DFT results

formula, symmetry, system, theory, result
Co7NiB8, Pm, -, PBEsol, lattice constant a 5.176 Å; lattice constant b 3.020 Å; lattice constant c 7.741 Å
Ir3Cr, "Pm-3m, cubic", "Au_Ir defect, 1 in 24", r²SCAN, lattice constant a 3.815 Å; mean distance from the doped site to its 12 nearest neighbours 2.740 Å; change in volume per atom 0.734 %
CaGeO3 perovskite, Pnma, "S substituting for O (4-fold site), 1 in 24", HSE06, lattice constant a 5.289 Å; lattice constant b 7.670 Å; lattice constant c 5.282 Å; mean distance from the doped site to its 2 nearest neighbours 2.197 Å; change in volume per atom 3.749 %
Al10CuPtW4, "I4/mmm, tetragonal", "Fe_Al defect (next to 8 Al and 4 W), 5% Fe", r²SCAN, lattice constant a 5.367 Å; lattice constant c 16.37 Å; mean distance from the doped site to its 12 nearest neighbours 2.775 Å; change in volume per atom -0.423 %
Ga2Sr3GeSi, "C2, monoclinic", "Zn_Ge defect, 1 in 5", r²SCAN, lattice constant a 6.366 Å; lattice constant b 19.08 Å; lattice constant c 4.213 Å; mean distance from the doped site to its 2 nearest neighbours 2.493 Å; change in volume per atom 0.755 %
WVO4, Pmn21, -, r²SCAN, lattice constant a 2.838 Å; lattice constant b 9.475 Å; lattice constant c 4.740 Å; density 7.784 g/cm³; mean distance to the nearest neighbour 1.914 Å
Cu2ZnSiS4, Pc, "Au substituting for Zn, 1 in 4", r²SCAN, lattice constant a 6.156 Å; lattice constant b 6.393 Å; lattice constant c 9.600 Å; mean distance from the doped site to its 4 nearest neighbours 2.460 Å; change in volume per atom 0.949 %
Ga3IrTa2, "P6_3/mmc, hexagonal", -, r²SCAN, lattice constant a 5.107 Å; lattice constant c 8.058 Å